Calculated properties

With RPBE, we obtain for Mo diffusing along the Ir(111)/TiN(111) CSL interface (Ti termination) (coincidence-site match of 16:13 surface cells, θ = 13.9°, TiN strain 0.8%, 0.8%) (remark: the same calculation in r2SCAN missed its lab check; an idealized interface; metastable, as the host can rebuild around the defect) a migration barrier of the Mo_Ir–V_Ir complex in the [-101] direction of 2.74 eV and a migration barrier of the Mo_Ir–V_Ir complex in the [1-21] direction of 2.74 eV.